Formula; Space group; Functional; Remark; Total magnetic moment per atom [μB per atom]
Eu-Cd compound EuCd; R-3m; DFT (PBEsol); -; 3.8
Ba2LaRuO6; R-3; RPBE; not the ground state; 0.3